Calculated properties

S substituting for N in Sr6AuN (space group C2/m) (1 in 4) was studied in r2SCAN, where its cell parameter a equals 7.392 Å, its unit-cell edge length b equals 12.78 Å, its c lattice constant equals 7.265 Å, its ⟨d⟩ from the doped site to its 6 NNs equals 2.994 Å and its change in cell volume per atom equals 2.889 %.
A hafnium-for-lead substitution in tetragonal PbTiO3 (space group P4mm, No. 99) (substituted fraction x = 1/8) was studied in r2SCAN, where its cell parameter a equals 3.819 Å, its c lattice constant equals 4.509 Å, its ⟨d⟩ from the doped site to its 8 NNs equals 2.251 Å and its change in cell volume per atom equals -0.693 %.
Within PBEsol, Co9Ag7 (space group P3m1) is found to have a cell parameter a of 2.665 Å and a c lattice constant of 34.64 Å.
Within r2SCAN, Hf6C3N2O (space group P-1, No. 2) is found to have a cell parameter a of 3.238 Å, a unit-cell edge length b of 6.504 Å and a c lattice constant of 7.269 Å.
P substituting for Se in Ba4SbSe2Br (space group I4/mmm) (1 in 8) was studied in r2SCAN, where its cell parameter a equals 6.774 Å, its c lattice constant equals 13.64 Å, its ⟨d⟩ from the doped site to its 6 NNs equals 3.292 Å and its change in cell volume per atom equals -0.582 %.
Sr2TiPtO6 (space group I4/m, No. 87) was studied in r2SCAN, where its cell parameter a equals 5.528 Å and its c lattice constant equals 7.913 Å.
Within r2SCAN, CdHg2Te3 (space group P3m1, No. 156) is found to have a cell parameter a of 4.648 Å and a c lattice constant of 22.75 Å.
A mercury-for-aluminum substitution (site 6 of 6) in Al6As5Sb (space group P3m1, No. 156) (substituted fraction x = 1/24) was studied in r2SCAN, where its cell parameter a equals 4.072 Å, its c lattice constant equals 20.12 Å, its ⟨d⟩ from the doped site to its 4 NNs equals 2.614 Å and its change in cell volume per atom equals 0.671 %.